Simulation summary

compound, space group, case, theory, remark, result
Nb2HfSi2, "P4/mbm, no. 127", -, WC, -, N(E) within ~0.2 eV of EF 0.228 states/eV per atom
Zn2AuLaSi(100) surface, "Imm2, no. 44", 12.7-Å-thick slab, PBEsol, -, computed band gap 0.00 eV
RhScSr3O6, "R-3c, no. 167", "In substitutional on Sr, 1-in-12 replacement", PBEsol, -, substitutional energy 4.96 eV
AlB2-type ZrB2(10-11) surface, -, 12.9-Å-thick slab, HSE06, -, N(E) within ~0.2 eV of EF 0.159 states/eV per atom
α-CrSr2O4(001) surface, "I4/mmm, no. 139", 12.6-Å-thick slab, r²SCAN, -, E_surf 0.70 J/m^2
InMg7, "Fm-3m, no. 225", -, r²SCAN, doubtful, N(E) within ~0.4 eV of EF 0.375 states/eV per atom
NiSb2, Pa-3, "(001) surface, 12.4 Å film", BEEF-vdW, -, N(E) within ~0.2 eV of EF 0.424 states/eV per atom
YB6, Pm-3m, "Sn substituting for Y, 1 in 8", TM, doubtful: it includes the strain energy of another functional's geometry, substitutional energy 4.41 eV